cubic Ca3AgO(211) (#221) by DFT-r2SCAN -> E_vac − EF 2.66 eV
monoclinic Sc5Zr2Ta3Os10(32-1) (#12) by DFT-r2SCAN -> E_vac − EF 4.40 eV
hexagonal YPd2Ga(11-20) (#194) by DFT-PBEsol -> E_vac − EF 3.95 eV
rhombohedral HgNb2S4(0001) (#166) by r2SCAN+rVV10 -> E_vac − EF 6.11 eV
hexagonal Ta4Si3N8(11-22) (#194) by DFT-r2SCAN -> E_vac − EF 3.83 eV
cubic IrGa(110) (#198) by DFT-r2SCAN -> E_vac − EF 4.91 eV
hexagonal Lu3Y3MoSb2(10-10) (#189) by DFT-r2SCAN -> E_vac − EF 2.84 eV
Ac3SnC (Pm-3m), (110) surface by r2SCAN+rVV10 -> E_vac − EF 2.43 eV
LiIrIn2 (Fm-3m), (110) surface by r2SCAN+rVV10 -> E_vac − EF 4.31 eV
tetragonal La2NTe(001) (#129) by DFT-r2SCAN -> E_vac − EF 1.67 eV
HfRuIrIn (F-43m), (100) surface by DFT-PBEsol -> E_vac − EF 3.99 eV
tetragonal ThRu2Si2(105) (#139) by r2SCAN+rVV10 -> E_vac − EF 3.71 eV
V2W (P-3m1), (11-20) surface by DFT-r2SCAN -> E_vac − EF 4.62 eV
orthorhombic HoPt(101) (#62) by DFT-r2SCAN -> E_vac − EF 2.76 eV
ErScNi (Pmc21), (120) surface, no spin by DFT-r2SCAN -> E_vac − EF 3.22 eV
tetragonal WIrPt2(112) (#119) by DFT-r2SCAN -> E_vac − EF 5.32 eV
tetragonal PtBe(100) (#123) by DFT-r2SCAN -> E_vac − EF 4.68 eV
KNi10Ge5 (P4/m), (001) surface, no spin by RPBE -> E_vac − EF 1.94 eV
orthorhombic HfW2B3(230) (#62) by DFT-r2SCAN -> E_vac − EF 4.39 eV
trigonal Ga2Ti4N3(0001) (#164) by DFT-r2SCAN -> E_vac − EF 4.22 eV
Hf5As4 (P63/mcm), (10-12) surface by DFT-r2SCAN -> E_vac − EF 3.62 eV
monoclinic NiIrGe2(100) (#4), no spin by r2SCAN+rVV10 -> E_vac − EF 4.72 eV
rhombohedral Th2C(10-14) (#166) by r2SCAN+rVV10 -> E_vac − EF 3.08 eV
tetragonal Zr2NbGe2(310) (#127) by DFT-r2SCAN -> E_vac − EF 4.04 eV
SrPd2As2 (P4/nmm), (100) surface by DFT-r2SCAN -> E_vac − EF 4.04 eV
tetragonal Y4WN4(001) (#129) by DFT-r2SCAN -> E_vac − EF 2.44 eV
cubic AuIn(100) (#225) by DFT-r2SCAN -> E_vac − EF 4.34 eV
trigonal Cu11As(20-21) (#164) by DFT-r2SCAN -> E_vac − EF 4.83 eV
monoclinic Pt2Zn(112) (#10) by DFT-r2SCAN -> E_vac − EF 5.21 eV
cubic ZrRhGe(110) (#216) by DFT-r2SCAN -> E_vac − EF 3.78 eV
rhombohedral Li2CaRh2Ga2(0001) (#166) by r2SCAN+rVV10 -> E_vac − EF 2.80 eV
Ta2ReGe (P4/nmm), (001) surface by DFT-r2SCAN -> E_vac − EF 4.46 eV